DFT results

near-interface C dangling bond with three Si back-bonds at SiO2 on both polar faces of 4H-SiC, in model 4, 0.7 Å into the 4H-SiC from interface 2, the C face, (000-1), of 4H-SiC against SiO2, total charge 0, reaction: C• + H2 → C-H + H
functional: RPBE
remark: one path at one site in one model; the same calculation in HSE06 missed its lab check
energy of the initial state with respect to the neutral dangling bond plus free H2: 0.25 eV
transition-state energy, ETS, with the bare neutral dangling bond and H2 in the gas phase as the energy zero: 0.71 eV
ΔEFS vs. DB⁰ + H2(g): 0.49 eV
asymptotic reaction energy (separated reactants to separated products): 0.32 eV